Computed values

Calculations on HfCu4Zn in F-43m with PET-OMat-S (machine-learned potential) yield a bulk modulus of 133 GPa.